1. hexagonal Ga3Pd2Ca (P6/mmm), substitutional Zn on the Ga site, 1 out of 18: BEEF-vdW DOS near EF (about ±0.4 eV) 0.437 states/eV per atom
2. orthorhombic NiYb2BaO5 (Immm): GGA-PBEsol (remark: 4f moments left out) DOS near EF (about ±0.4 eV) 0.244 states/eV per atom, spin polarization around the Fermi energy -56.24 %, highest spin moment of any atom 0.880 μB
3. monoclinic WNbCN (Cm), neutral O interstitial defect, 24-atom host supercell: GGA-PBEsol DOS near EF (about ±0.4 eV) 0.207 states/eV per atom
4. In2TeSe (R-3m): HSE DOS near EF (about ±0.4 eV) 0.422 states/eV per atom
5. hexagonal AuZr2C (P6_3/mmc), neutral C vacancy, 32-atom host supercell: r2SCAN+SOC DOS near EF (about ±0.4 eV) 0.659 states/eV per atom
6. tetragonal YLaSbO2 (I4mm), neutral B interstitial defect, 25-atom host supercell: MVS DOS near EF (about ±0.4 eV) 0.031 states/eV per atom
7. monoclinic In7As5Sb2 (C2/m), substitutional S on the Sb site, 1 out of 4: HSE DOS near EF (about ±0.4 eV) 0.374 states/eV per atom
8. tetragonal Zn4PS2Cl (I4/mmm): GGA-PBEsol DOS near EF (about ±0.4 eV) 0.189 states/eV per atom
9. monoclinic Co2Fe4Ti7 (C2/m): r²SCAN (remark: doubtful) DOS near EF (about ±0.4 eV) 0.909 states/eV per atom, spin polarization around the Fermi energy 1.22 %, highest spin moment of any atom 2.346 μB
10. tetragonal InAu2Mg7 (I4/mmm), neutral antisite Mg on the Au sublattice, 50-atom host supercell: AM05 DOS near EF (about ±0.4 eV) 0.373 states/eV per atom
11. tetragonal SnSTe (I4_1md), neutral antisite S on the Sn sublattice, 24-atom host supercell: HSE DOS near EF (about ±0.4 eV) 0.142 states/eV per atom
12. V2AlC MAX phase (P63/mmc), Br substituting for C, 1 in 8: vdW-DF3-opt2 DOS near EF (about ±0.4 eV) 0.646 states/eV per atom
13. monoclinic Pt8Co7Fe (C2/m), substitutional Ni on the Pt site (site 4 of 4), 1 out of 24: r²SCAN DOS near EF (about ±0.4 eV) 0.758 states/eV per atom, spin polarization around the Fermi energy -58.06 %, net spin magnetisation per cell 61.3 μB, highest spin moment of any atom 3.277 μB
14. cubic MoWTaTi (F-43m), substitutional Cr on the Mo site, 1 out of 8: r²SCAN DOS near EF (about ±0.4 eV) 1.087 states/eV per atom, spin polarization around the Fermi energy -2.07 %, net spin magnetisation per cell 2.486 μB, highest spin moment of any atom 2.860 μB
15. orthorhombic NiRuMoW (Pmmm), neutral antisite W on the Ni sublattice, 32-atom host supercell: N12 DOS near EF (about ±0.4 eV) 0.752 states/eV per atom
16. La2CuO4 (Cmce): r²SCAN DOS near EF (about ±0.4 eV) 0.152 states/eV per atom